Computed values

At the r2SCAN ΔSCF on r2SCAN+rVV10 geometries level, a Cl atom (in ClMoO2; bonded to Mo) of reacted MoO2Cl2 (split into ClMoO2 (on O and Ru) and Cl (on Ru)) on O(2×2)/Ru(0001) surface with hcp-site O at 1/4 ML coverage (coverage 0.99 per nm²) (remark: not checked against measurements; other products may be lower) shows a core-level Cl 2p3/2 binding-energy shift (relative to Cl bonded to Mo in gaseous MoO2Cl2, after adding the adsorbate-free surface's work function) of -3.00 eV, an initial-state part of the Cl 2p3/2 shift (relative to Cl bonded to Mo in gaseous MoO2Cl2, after adding the adsorbate-free surface's work function) of -0.68 eV and a final-state (screening) part of the Cl 2p3/2 shift (relative to Cl bonded to Mo in gaseous MoO2Cl2, after adding the adsorbate-free surface's work function) of -2.32 eV.